Within GFN1-xTB (tight binding), Al6As3NP2 (space group P31m) is found to have a modulus of rigidity (Hill average) of 31.59 GPa, a modulus of elasticity (Hill average) of 82.50 GPa, a highest Γ-point phonon frequency of the simulation cell of 459.0 cm^-1, a Poisson's ratio ν_H in the Hill approximation of 0.306, an empirically predicted hardness H_V of 4.770 GPa and a polycrystalline longitudinal elastic wave velocity v_l of 5.881 km/s.
ScInTa2O8 (scandium indium tantalum oxide) (space group P2) was studied in MACE-MPA-0+D3(BJ) (machine-learned potential), where its modulus of rigidity (Hill average) equals 67.82 GPa, its modulus of elasticity (Hill average) equals 179.7 GPa, its highest Γ-point phonon frequency of the simulation cell equals 806.3 cm^-1, its energy of mixing ΔE_mix (reference states: InTaO4 and ScTaO4, both in space group P2/c) equals 6.052 meV atom⁻¹, its Poisson's ratio ν_H in the Hill approximation equals 0.325 and its polycrystalline longitudinal elastic wave velocity v_l equals 5.914 km/s.
In5Al3P7As (space group Cm) was studied in SevenNet-0 (machine-learned potential), where its modulus of rigidity (Hill average) equals 28.73 GPa and its modulus of elasticity (Hill average) equals 75.01 GPa.
Within CHGNet 0.3.0 (machine-learned potential), MoNbO8TaV (space group Cmm2) is found to have a modulus of rigidity (Hill average) of 45.39 GPa, a modulus of elasticity (Hill average) of 123.3 GPa, a highest Γ-point phonon frequency of the simulation cell of 698.0 cm^-1, an energy of mixing ΔE_mix (reference states: VTa2NbO8 and VMo2NbO8, both in space group Cmm2) of -28.25 meV atom⁻¹, a Poisson's ratio ν_H in the Hill approximation of 0.358 and a polycrystalline longitudinal elastic wave velocity v_l of 5.713 km/s.
Al3As2Ga2P2Sb (space group Cm) was studied in PET-OMAD-S (machine-learned potential), where its modulus of rigidity (Hill average) equals 36.68 GPa, its modulus of elasticity (Hill average) equals 93.07 GPa, its highest Γ-point phonon frequency of the simulation cell equals 420.4 cm^-1 and its energy of mixing ΔE_mix (reference states: Ga2Al3As2Sb3 and Ga2Al3As2P3, both in space group Cm) equals 17.75 meV atom⁻¹.
Ta3NbP4 (tantalum niobium phosphide) (space group C2) was studied in DFT (PBE), where its modulus of rigidity (Hill average) equals 121.1 GPa, its modulus of elasticity (Hill average) equals 302.6 GPa, its highest Γ-point phonon frequency of the simulation cell equals 404.8 cm^-1, its energy of mixing ΔE_mix (reference states: NbP and TaP, both in space group I41md) equals -1.259 meV atom⁻¹, its Poisson's ratio ν_H in the Hill approximation equals 0.249 and its polycrystalline longitudinal elastic wave velocity v_l equals 6.045 km/s.
Within r2SCAN meta-GGA, TaNS (space group P4/nmm) is found to have a modulus of rigidity (Hill average) of 78.97 GPa, a modulus of elasticity (Hill average) of 211.8 GPa, a stiffness matrix element C11 of 328.8 GPa, a stiffness matrix element C12 of 190.9 GPa, a stiffness matrix element C13 of 143.4 GPa and a stiffness matrix element C33 of 382.4 GPa.
Within GFN1-xTB (tight binding), Ge3Si11 (space group Imm2) is found to have a modulus of rigidity (Hill average) of 43.40 GPa, a modulus of elasticity (Hill average) of 110.6 GPa, a Poisson's ratio ν_H in the Hill approximation of 0.274 and an empirically predicted hardness H_V of 6.553 GPa.